| Crystal | Functional | Remark | Log10 of the desorption rate constant in s⁻¹ (200 °C) | Log10 of the desorption rate constant in s⁻¹ (300 °C) | Log10 of the desorption rate constant in s⁻¹ (400 °C) |
|---|---|---|---|---|---|
| Al(CH3)I2/Mo(110) | detailed balance with unit sticking on r²SCAN+rVV10//rev-vdW-DF2 | the same calculation in rev-vdW-DF2 missed its lab check on binding energies; a bond is so stretched that an adsorbate may be little more than its pieces; a pose with a barely broken bond is lower; some starts fell apart, so it may be short-lived | -30.0 | -21.7 | -15.9 |
| CH3CHO adsorbed on Ru(10-15) | detailed balance with unit sticking on RPBE//rev-vdW-DF2 | the same calculation in rev-vdW-DF2 missed its lab check on binding energies | 8.7 | 10.3 | 11.3 |
| CH3Cl/Rh(211) | detailed balance with unit sticking on r²SCAN+rVV10//rev-vdW-DF2 | the same calculation in rev-vdW-DF2 missed its lab check on binding energies; the slab's lower magnetic state isn't used | 4.5 | 6.3 | 7.5 |
| TaF4 adsorbed on the N-terminated (10-11) surface of ε-TaN | detailed balance with unit sticking on rev-vdW-DF2 | this method missed its lab check on binding energies | -27.8 | -19.8 | -14.1 |